compound	symmetry	case	theory	remark	result
Pt4AuZn3	Fmmm	-	r2SCAN	-	average DOS within approximately ±0.4 eV of the Fermi level 0.306 states/eV per atom
RhAgTe4	P2/m	Cd substituting for Ag, 1 in 4	HSE06	-	average DOS within approximately ±0.4 eV of the Fermi level 0.278 states/eV per atom
VRh₆Al	P4/mmm, No. 123	Au atom occupying a Rh lattice site (site 2 of 2), 1 in 24	HSE06	-	energy of substitution 0.69 eV
In₂AlGaSe₆	P1, No. 1	-	PBEsol	-	m_h* (harmonic average over directions) 0.296 mₑ; Hill-averaged shear modulus G_H 16.19 GPa; Hill Young's modulus E_H 40.93 GPa; highest zone-center phonon frequency of the computed cell 382.6 cm⁻¹; mixing energy relative to InGaSe₃ and InAlSe₃ in the Cc structure 0.414 meV/atom; ν_H 0.264
Li₃YAs₂	-	(10-10) film, about 11 Å thick (on the ordered crystal's own axes), with Ag for the outermost Li	HLE16	-	theoretical band gap 0.68 eV
Na2CdSTe	P3m1	-	PET-OMat-S (machine-learned potential)	-	formation energy from the elements -0.85 eV per atom
TaRuFeAl	F4̄3m, No. 216	neutral Al on the Fe site, 32-atom cell	PBEsol	doubtful	theoretical largest E_g near the Fermi energy 0.333 eV
IrAl5	I4/mcm	-	r2SCAN+SOC	-	average DOS within approximately ±0.4 eV of the Fermi level 0.273 states/eV per atom